Simulation summary

When a neutral S atom on Si's site in clean Si(001)-2×1, strained by +3.0% in its plane (2.51 nm² cell) is calculated with r2SCAN+rVV10 (remark: this method missed its lab check; a bare dimer is flat rather than buckled in some state; its electronic state is in doubt; on this stretched face a flat dimer may be lower; the dopant has lost some of that site's bonds; the reference's carrier lies at the surface, so it depends on that one's depth), the E_seg(9→4), inter-row site, negative = favourable is -0.26 eV and the segregation energy from layer 9 to layer 6, negative if favorable is -0.22 eV.
When a neutral Ge atom on C's site in bare diamond(001)-2×1 (1.01 nm² cell) is calculated with HSE06-D3(BJ)//r2SCAN+rVV10 (remark: r2SCAN+rVV10 missed its lab check), the E_seg(9→4), inter-row site, negative = favourable is -1.85 eV, the energy change on moving the atom from the ninth to the fourth layer, beneath a dimer row is 1.47 eV and the segregation energy from layer 9 to layer 6, negative if favorable is -0.09 eV.
We ran r2SCAN+rVV10 on a neutral Te atom on Si's site in clean Si(001) (2×1) with two atomic layers of Ge on top (2.36 nm² cell) (remark: this method missed its lab check; its electronic state is in doubt; may include the trapping of the dopant's carrier) and found that its E_seg(9→4), inter-row site, negative = favourable is -0.70 eV.